Calculated properties

Compound, Space group, Case, Functional, Remark, Substitution energy [eV]
Sc-Fe compound ScFe₂, No. 227, "Y_Sc, substituted fraction x = 1/8", SevenNet-0 (machine-learned potential), -, 0.85
tantalum niobium nitride Ta₃Nb₅N₈, No. 6, "Bi_Nb (site 1 of 5), substituted fraction x = 1/10", GGA-PBE, doubtful: it includes the strain energy of another functional's geometry, 7.12
scandium indium nitride Sc₂InN₃, No. 71, "Pb_Sc, substituted fraction x = 1/10", optB86b-vdW, doubtful: it includes the strain energy of another functional's geometry, 7.16
VSiC₂, No. 156, "Al_Si, substituted fraction x = 1/9", SevenNet-l3i5 (machine-learned potential), -, 0.20
kalsilite (KAlSiO₄), No. 173, "Sb_Si, substituted fraction x = 1/6", WC, doubtful: it includes the strain energy of another functional's geometry, 6.79
Ta2TiC3, P-3m1, "S substituting for C (next to 6 Ta), 1 in 12", GGA-PBEsol, -, 1.55
MoAlB, C2/c, "Zn substituting for Al, 1 in 10", vdW-DF-cx, doubtful: it includes the strain energy of another functional's geometry, 0.40
silver gallium aluminum oxide Ag₂GaAlO₄, No. 164, "Si_Al, substituted fraction x = 1/4", GGA-PBE, -, 1.94
Mg3F2Br4, I4/mmm, "Se substituting for Br, 1 in 16", GGA-PBEsol, -, 2.30
Li2TaNbO6, R3, "N substituting for O (site 1 of 2), 1 in 24", GGA-PBE, -, 5.33
indium gallium aluminum oxide InGa₂AlO₆, No. 146, "Pb_Al, substituted fraction x = 1/4", PET-OMat-S+D3(BJ) (machine-learned potential), -, 6.76
Mg₂GeSiO₆, No. 146, "Al_Si, substituted fraction x = 1/4", LDA, doubtful: it includes the strain energy of another functional's geometry, 2.08
hafnium zirconium selenide HfZr₂Se₆, No. 164, "Bi_Zr, substituted fraction x = 1/8", PBE+D3(BJ), -, 4.07
Na-Cd-Pb compound Na₂CdPb, No. 216, "Sn_Cd, substituted fraction x = 1/8", GGA-PBE, doubtful: it includes the strain energy of another functional's geometry, 0.31
NbWSe₂Te₂, No. 156, "P_Se (next to 3 Nb), substituted fraction x = 1/8", PET-OMat-S (machine-learned potential), doubtful: it includes the strain energy of another functional's geometry, 1.20
Co-Cu-Al compound CoCuAl₃, No. 156, "Pt_Cu, substituted fraction x = 1/6", GGA-PBE, doubtful: it includes the strain energy of another functional's geometry, -1.54
cadmium zinc oxide Cd₂Zn₃O₅, No. 160, "Mg_Zn (site 1 of 3), substituted fraction x = 1/9", GGA-PBEsol, doubtful: it includes the strain energy of another functional's geometry, -2.44
YB₂C₂, No. 127, "Sc_Y, substituted fraction x = 1/8", GGA-PBEsol, -, 0.56
magnesium zinc selenide MgZnSe₂, No. 166, "Cu_Zn, substituted fraction x = 1/7", GGA-PBE, -, 1.23
indium gallium aluminum antimonide In₂GaAlSb₄, No. 156, "Hg_In (site 2 of 2), substituted fraction x = 1/8", PET-MAD-S 1.6 (machine-learned potential), -, 0.81
Hf2S, P63/mmc, "Cl substituting for S, 1 in 8", GGA-PBE, -, 1.79
ZrSSe, -, "P_S in a sheet, substituted fraction x = 1/12", GGA-PBEsol, doubtful, 2.27
WMoSe3Te, P3m1, "Nb substituting for W, 1 in 4", r2SCAN+rVV10, doubtful: it includes the strain energy of another functional's geometry, -0.98
Al2AsP, P-4m2, "Ge substituting for Al, 1 in 16", PBE+D3(BJ), doubtful: it includes the strain energy of another functional's geometry, 1.85